Calculated properties

PBEsol run on N at the Σ9 (221)[1-10] symmetric tilt grain boundary in fcc Cu, one solute atom per 0.77 nm² (remark: the same calculation in r2SCAN missed its lab check) finished: segregation energy from an interstitial site in bulk Cu (negative if bound) (most stable site) = -0.61 eV